Si$_{27}$C$_{18}$O$_{45}$H$_{54}$ model of organosilicate glass (SiCOH) with a methyl-to-silicon ratio of 2:3, reaction Si-O + HF → Si-F + H-O of one molecule with one Si-O bond, molecule alongside, prior to cleavage of one 1.64 Å bond selected for a low saddle-point energy, between the attacked Si (bonded to 3 O, 1 C) and the leaving O (bonded to 2 Si, bond angle 127°) by r2SCAN+rVV10 (remark: the glass is a bond-switching model) -> q$_{Bader}$(attacked Si) 3.13 e, atoms-in-molecules (AIM) net charge of the leaving oxygen -1.62 e, partial charge (Bader) on the molecule's F -0.80 e, net Bader charge on the transferring H 0.75 e
non-crystalline SiCN hydrogenated to 39 at.% H (cell formula Si$_{36}$N$_{22}$C$_{28}$H$_{54}$), reaction Si-C + HBr → Si-Br + H-C of one molecule with one Si-C bond, at one 1.87 Å bond picked for a low product, with the attacked Si bonded to 1 H, 1 N and 2 C, and the leaving C to 4 Si at angles of 104°, 108° and 129° to the bond, in the product by r2SCAN+rVV10 (remark: the glass is a bond-switching model) -> q$_{Bader}$(attacked Si) 2.79 e, atoms-in-molecules (AIM) net charge of the leaving carbon -2.13 e, partial charge (Bader) on the molecule's Br -0.70 e, net Bader charge on the transferring H 0.00 e